The Mg–S complex (Mg_Si–S_C) in 4H-SiC [#186] (4H polytype, charge +1, spin 1/2, on the quasi-cubic site of C and the quasi-cubic site of Si, about C1 symmetry, nucleus: Si with 4 C at 1.85 to 1.89 Å, 1.85 Å from the atom with the most spin) was studied in r2SCAN on HSE06 geometries (remark: the isotropic part lacks core polarization), where its isotropic hyperfine interaction with the ²⁹Si nucleus equals 26.5 MHz and its axial spin-dipolar term b of the ²⁹Si A-tensor (A∥ = a_iso + 2b) equals -1.41 MHz.